Calculated properties

A Ge vacancy (charge -2; 7.8 Å into the Si0.5Ge0.5 from the interface; nearest its centre are Si at 1.2 Å, Ge at 2.1 Å and Si at 2.1 Å) in a stack of commensurately grown Si₀.₅Ge₀.₅ on the (001) surface of silicon was studied in PBEsol on HSE06 geometries (remark: atoms' shifts narrowly missed their lab check; one small model of the interface), where its initial-state Si 2p binding-energy shift caused by the defect (one atom 1.2 Å from the defect's centre) equals 0.37 eV, its initial-state Ge 2p binding-energy shift caused by the defect (mean over 2 atoms 2.1 Å from the defect's centre) equals -0.68 eV, its initial-state Si 2p binding-energy shift caused by the defect (one atom 2.1 Å from the defect's centre) equals -0.43 eV, its initial-state Si 2p binding-energy shift caused by the defect (one atom 3.5 Å from the defect's centre) equals -0.38 eV, its initial-state Ge 2p binding-energy shift caused by the defect (mean over 2 atoms 3.5 Å from the defect's centre) equals -0.63 eV and its initial-state Si 2p binding-energy shift caused by the defect (one atom 3.6 Å from the defect's centre) equals -0.18 eV.
Within PBEsol on HSE06 geometries, a Ge dangling bond (backed by two Si and one Ge) (charge 0; spin moment 1 μB; 0.9 Å into the Si0.5Ge0.5 from the interface; nearest its centre are Ge at 0.0 Å, Si at 2.4 Å and Si at 2.4 Å) in a stack of SiO₂ on fully relaxed (001) Si₀.₅Ge₀.₅ (remark: atoms' shifts narrowly missed their lab check; one small model of the interface; the alloy is an ordered stand-in) is found to have an initial-state Si 2p binding-energy shift caused by the defect (mean over 2 atoms 4.2 Å from the defect's centre) of 0.00 eV.
A Si dangling bond (backed by three Si, a model of the Pb1 centre) with added O (charge +1; 0.8 Å into the Si from the interface; nearest its centre are O at 0.8 Å, Si at 0.8 Å and Si at 2.3 Å) in a stack of SiO₂-covered Si(001) was studied in PBEsol on HSE06 geometries (remark: atoms' shifts narrowly missed their lab check; one small model of the interface; the defect has rebonded away from its first site), where its initial-state Si 2p binding-energy shift caused by the defect (one atom 3.6 Å from the defect's centre) equals 0.70 eV, its initial-state O 1s binding-energy shift caused by the defect (one atom 3.6 Å from the defect's centre, the 3rd highest in value of 3 sorts there) equals 0.36 eV, its initial-state O 1s binding-energy shift caused by the defect (one atom 3.6 Å from the defect's centre, the 2nd highest in value of 3 sorts there) equals 0.49 eV, its initial-state O 1s binding-energy shift caused by the defect (one atom 3.6 Å from the defect's centre, the highest in value of 3 sorts there) equals 0.68 eV, its initial-state O 1s binding-energy shift caused by the defect (one atom 3.7 Å from the defect's centre) equals 0.58 eV and its initial-state O 1s binding-energy shift caused by the defect (one atom 3.9 Å from the defect's centre) equals 0.64 eV.
Within PBEsol on HSE06 geometries, an N vacancy (charge -1; 3.4 Å into the amorphous Si3N4 from the interface at the Ga face (0001) of GaN; nearest its centre are Si at 1.3 Å, Si at 1.7 Å and Si at 1.8 Å) in a stack of Si₃N₄/GaN (polar faces) (remark: atoms' shifts narrowly missed their lab check; one small model of the interface) is found to have an initial-state Si 2p binding-energy shift caused by the defect (one atom 3.5 Å from the defect's centre, the higher in value of 2 sorts there) of -0.39 eV.